Computed values

According to HSE06, ordered Cd0.5Zn0.5SiP2 (I-4) has a calculated Eg (direct) of 2.11 eV and a calculated fundamental gap including spin–orbit effects of 2.10 eV.